r2SCAN meta-GGA gives tetragonal Fe2VAl in P4/mmm a Fe 3d PDOS per atom integrated over occupied states of 7.0, a DOS-weighted average of E − EF over occupied Fe 3d states of -2.33 eV, a V 3d PDOS per atom integrated over occupied states of 3.9, a DOS-weighted average of E − EF over occupied V 3d states of -3.05 eV, an Al 3p PDOS per atom integrated over occupied states of 2.4 and a DOS-weighted average of E − EF over occupied Al 3p states of -4.30 eV.